Computed values

At the r²SCAN level, potassium tetrasilicate wadeite shows an ion-clamped dielectric constant of 2.61, a frequency of the lowest-lying optical mode of 90 1/cm, a highest Γ-point phonon frequency including LO–TO splitting of 1206 1/cm and a dielectric factor 1/ε∞ − 1/ε0 in the Fröhlich coupling of 0.239.

According to r²SCAN, fluorite-type Sn2Pt (Fm-3m, no. 225) has a bulk resistivity at room temperature of 11.7 μΩ cm.

According to r2SCAN+rVV10, K2PbMgI6 (R3) has a net magnetic moment μ of 0.00 Bohr magnetons per atom.

According to isotropic Eliashberg theory in PBEsol, Nb3GaB4 (niobium gallium boride) (P-6m2, no. 187) has an isotropic Eliashberg Tc of 0.3 K.

According to r²SCAN, 3R-copper aluminum dioxide has a Debye sound velocity of 4.48 km s⁻¹, a highest acoustic velocity v_max over all propagation directions of 10.79 km s⁻¹, a slowest speed of sound in any crystal direction of 2.85 km s⁻¹, a polycrystalline acoustic impedance of 39.7 MRayl and a Cahill's glass limit of the phonon thermal conductivity at 300 K of 1.45 W/mK.

According to r²SCAN, ThNiC (thorium nickel carbide) (P42/mmc, no. 131) has an average volume per atom of 16.7 Å^3/atom.

According to r2SCAN+rVV10, Ca2Sn3Te5 (I4/mmm) has an E_compound − E_competing phases of 12 meV/atom.

According to HSE06, thallium(I) hexafluoroantimonate (TlSbF6) (R-3, no. 148) has a theoretical electronic band gap of 5.46 eV.

At the r2SCAN with independent particles and HSE06's gap, where absorption reaches 1 per μm level, BaCuInS3 (barium copper indium sulfide) (Cmcm, no. 63) shows a photon energy at α = 1 × 10⁴ cm⁻¹ of 1.58 eV.

According to r²SCAN, LaCo5P3 (lanthanum cobalt phosphide) (Cmcm, no. 63) has a ΔEf of -0.72 eV atom⁻¹.

According to linear response in PBEsol, with spin-orbit coupling, intermetallic InPb (R-3m, no. 166) has an EPC constant λ calculated with SOC of 1.42.

According to PBEsol, intermetallic Y2Hg3Pb3 (Pmmm, no. 47) has an average linear CTE at 300 K from full quasi-harmonic PBEsol calculations of 24.0 ppm/K, a proportion of the expansion from γ > 0 modes offset by γ < 0 modes at 300 K in PBEsol of 0.0 % and a mean linear CTE mismatch vs 21 × 10⁻⁶/K at 300 K (PBEsol) of 0.6 ppm/K.